First-principles data

DFT (PBEsol) run on IrAu3 (Pm-3m) (remark: without LO-TO splitting) finished: highest zone-center phonon frequency = 169 cm⁻¹
hybrid DFT (HSE06) run on Hf2NbAlC4 (Pmmm), on the lattice of Hf2ZrAlC4 finished: theoretical band gap = 0.0 eV
optB88-vdW run on MgZn2Te3 (Cmc21) finished: theoretical smallest direct gap = 1.431 eV
r2SCAN+SOC run on SnIn (Pm-3m) finished: density of states within about 0.2 eV of the Fermi level = 0.520 states/eV per atom, mean Fermi velocity = 13.04 10⁵ m/s
rigid-ion Morse (force field) run on ordered Mg0.5Zn0.5O (P4/nmm), (001) biaxial strain, ε = -1% finished: volume = 9 Å³ per atom
PBEsol+D3 run on B2NP (Pmn2_1) finished: formation energy = -0.6 eV per atom
PET-OMat-S (machine-learned potential) run on AlZnCuAg (F-43m) finished: volume = 15 Å³ per atom
r2SCAN+rVV10 run on InLi2RbBr5Cl (P1) finished: volume = 31 Å³ per atom